Computed values

gas-phase dissociative electron attachment e⁻ + InH2(OSiMe3) → InH(OSiMe3) + H⁻ by B2GP-PLYP-D3(BJ)//ωB97X-D3(BJ) (remark: not checked against measurements) -> E<sub>th</sub> (thermochemical, 0 K) 2.31 eV